crystal  symmetry  system  theory  result
L12-ordered CuAu3(111) surface  -  film thickness 6.9 Å  PBEsol  avg. NN distance rNN 2.747 Å; film thickness measured between the outermost atomic centers 4.646 Å; minimum distance between any two atoms 2.708 Å
sulvanite NbCu3Se4  -  -  PBEsol  volume 21.9 Å^3/atom
PtRhO4  Pmmm, no. 47  -  r²SCAN  density of states within about 0.4 eV of the Fermi energy 0.509 states/eV per atom
InPd2Sb  -  (100) thin film, thickness: approx. 8 Å, indexing: ordered cell, substitution: Au for outermost In  PBE  avg. NN distance rNN 2.720 Å; thickness t measured between outermost atomic centres 5.457 Å; nearest-neighbor distance between a substituted site and the rest of the film 2.817 Å